Calculated properties

DFT-r2SCAN predicts that NbWB2 [Amm2] has a mass per unit volume of 11.44 g/cm3, a signed distance to the hull of all other phases (positive above) of -11 meV per atom, a cohesion energy of 7.31 eV/atom and a DOS at the Fermi level of 0.36 per eV per atom. DFT-r2SCAN predicts that Ca₃MgO₄ [Cmmm, orthorhombic] has a mass per unit volume of 3.41 g/cm3, a signed distance to the hull of all other phases (positive above) of 85 meV per atom and a cohesion energy of 5.49 eV/atom. r²SCAN+U gives Ba2MgGe2O7 [P-421m] a mass per unit volume of 4.72 g/cm3 and a signed distance to the hull of all other phases (positive above) of -17 meV per atom. DFT-r2SCAN gives InGaO₂ [R3̄m, rhombohedral] a mass per unit volume of 7.12 g/cm3, a signed distance to the hull of all other phases (positive above) of 49 meV per atom, a cohesion energy of 4.37 eV/atom and a DOS at the Fermi level of 0.02 per eV per atom. DFT-r2SCAN gives HfTa₃C₄ [R3̄m, rhombohedral] a mass per unit volume of 14.00 g/cm3, a signed distance to the hull of all other phases (positive above) of 2 meV per atom, a cohesion energy of 8.39 eV/atom and a DOS at the Fermi level of 0.27 per eV per atom. Experiment gives CaO (Fm-3m) a density of 3.35 g/cm³ (halite, calculated from molar volume) and a cohesive energy of 1062 kJ/mol (standard enthalpy of atomization). DFT-r2SCAN gives rock-salt CaO [Fm-3m] a mass per unit volume of 3.38 g/cm3, a signed distance to the hull of all other phases (positive above) of -965 meV per atom and a cohesion energy of 5.68 eV/atom. DFT-r2SCAN predicts that MnNi₆Ge [Fm3̄m, cubic] has a mass per unit volume of 8.99 g/cm3, a signed distance to the hull of all other phases (positive above) of 26 meV per atom, a cohesion energy of 4.56 eV/atom and a DOS at the Fermi level of 0.53 per eV per atom. rev-vdW-DF2 predicts that Mg2Ga2TeS4 [P-3m1] has a mass per unit volume of 3.66 g/cm3, a signed distance to the hull of all other phases (positive above) of 112 meV per atom and a DOS at the Fermi level of 0.13 per eV per atom.